silicon (Si) [Fd-3m], 90° Shockley partial dislocation with an Ni interstitial, Burgers vector 1/6⟨112⟩, line along ⟨110⟩, glide plane (111), core structure: glide set, with the double-period reconstruction, one defect per 15.4 Å of line by r²SCAN => distance from Ni to its nearest atom (at the core, charge 0) 2.22 Å, Löwdin charge of Ni (at the core, charge 0) 0.51 e, distance of its best site from the core's centre (charge 0) 3.6 Å, excess Voronoi volume of its best site in the clean core (charge 0) 3.2 %